Formula & Space group & Method & Remark & Formation energy per atom [eV atom⁻¹] \\
\hline
LiCuS$_{2}$ & Pnnm, No. 58 & DFT-PBEsol & - & -0.57 \\
Nb$_{4}$BPO$_{2}$ & P$\bar{3}$m1, No. 164 & SevenNet-l3i5 (machine-learned potential) & - & -0.94 \\
ordered LiFeP$_{0.5}$As$_{0.5}$ & P4mm, No. 99 & DFT-PBEsol & - & -0.58 \\
MoRu$_{2}$Co & P$\bar{6}$m2, No. 187 & DFT (LDA) & doubtful: it includes the strain energy of another functional's geometry & 0.13 \\